Computed values

WV [Pm3̄m], point defect Ti_V, 1 in every 16 substituted / PBEsol / substitution energy: 0.42 eV
BiZn₂ScO₆ [R3], neutral point defect V_O (site 2 of 2), supercell of 40 atoms / r2SCAN50 / calculated widest gap near the Fermi level: 4.397 eV / calculated gap between filled and empty levels: 4.397 eV
CoRuVMg [F4̄3m] / LDA (remark: doubtful: the average over energy may be far from the value at the Fermi level itself, and can even change the other way) / density of states within about 0.4 eV of the Fermi level: 0.544 states/eV per atom
Al₂Zr₃Hf₃C₂ [Cm] / PBEsol / volume: 17.3 Å³/atom
NaLi2AsO4 [Pmn21], N substituting for O (site 2 of 3), 1 in 16 / PBEsol / calculated gap between filled and empty levels: 0.645 eV
In₂NAs [Pmc2₁], (110) surface, slab thickness = 10.1 Å / BEEF-vdW / ionization energy: 5.21 eV
stibnite (diantimony trisulfide), vanadium replacing Sb (3-fold site), 1 in every 16 substituted / PBEsol (remark: doubtful: it includes the strain energy of another functional's geometry) / substitution energy: -0.81 eV
Al₂GaFe₅ [I4/mmm] / PBEsol+DMFT / largest lasting moment of a d shell in the paramagnet: 2.156 μB / largest instantaneous moment of a d shell: 2.494 μB
lapieite (NiCuSbS₃), (010) surface, slab thickness = 11.1 Å / PBEsol (remark: doubtful: the gap is so narrow that the bands may be crossed or inverted) / calculated band gap: 0.10 eV
Ni₅Fe₂ [R3̄m], (112̄0) surface, slab thickness = 6.1 Å / r2SCAN / net moment: 1.39 μB/atom
CoAuO₂ [R3̄m], neutral point defect Au_Co, 28-atom supercell, referenced to the pure elements / BLYP (remark: doubtful: it includes the strain energy of another functional's geometry) / defect formation energy: 6.28 eV
BiAl₂SbO₈ [Cmmm] / MACE-MPA-0 (machine-learned potential) / bulk modulus: 188 GPa
Co₅WTa₆ [Immm] / r2SCAN (remark: not the ground state; doubtful: it includes the strain energy of another functional's geometry) / energy of formation: -0.16 eV/atom
GaAl₃In₂N₆ [Pm] / r2SCAN / mean electron mass: 0.22 m_e
Cd₂Ag₃LiGe₂Se₆Te₂ [P1] / HSE06 / density: 5.389 g/cm³ / mean distance to the nearest neighbour: 2.503 Å / lattice constant a: 7.439 Å / lattice constant b: 7.534 Å / lattice constant c: 8.390 Å / mean distance from Li to its 4 nearest neighbours: 2.603 Å
BiLi₂CsBr₆ [R3̄], (112̄0) surface, slab thickness = 10.4 Å / HISS (remark: doubtful: it includes the strain energy of another functional's geometry) / surface energy: 0.15 J/m2
Zn3Cd3S4Se2 [P1] / PET-OMat-S (machine-learned potential) / elastic Debye temperature: 250.8 K
AlCu₂Ti [P2/m], neutral point defect V_Cu (next to 4 Al, 6 Cu and 2 Ti), supercell of 36 atoms / r2SCAN+rVV10 / density of states within about 0.4 eV of the Fermi level: 0.741 states/eV per atom
HfSSe [Cm], atomically thin sheet, 1L / vdW-DF3-opt2 / electron affinity: 5.21 eV
IrCuS₂ [P2₁/m] / PBEsol (remark: doubtful) / hole mass (harmonic mean over directions): 0.782 m_e
HfMg₁₄Ca [P6̄m2], point defect Sn_Mg (next to 2 Ca and 10 Mg), 1 in every 28 substituted / r2SCAN / density of states within about 0.4 eV of the Fermi level: 0.491 states/eV per atom
YNaK₂Cl₆ [R3̄] / HSE06 / calculated band gap: 6.73 eV
Hf4O2N3 [Cm] / LDA (remark: doubtful: it includes the strain energy of another functional's geometry) / energy of formation: -2.73 eV/atom
Co2Ni4CuPt3 [C2] / PBEsol / net moment: 0.68 μB/atom